Simulation summary

GaAs(100)-(2×2), ending in As dimers with one H each, surface As atom (bonded to 2 Ga and As; 0.2 Å below the adsorbate-free surface's top heavy atom) beside reacted SiMe3(NMe2) (turned into C5H16NSi (with H from the slab, with no bond to the surface)), coverage 0.78 per nm²; r²SCAN ΔSCF on r²SCAN+rVV10 geometries (remark: its lab check passed, but had no case like this; its calibration, in a metal, may not carry over; other products may be lower); As 3d5/2 binding energy (referenced to the vacuum level of the adsorbate-free surface, calibrated to one measured line) 45.26 eV